Computed values

cubic zirconium oxide sulfide (space group #198), biaxial ε<sub>∥</sub> = +1.5%, (001) plane | PW91 | average electron effective mass: 0.96 m_e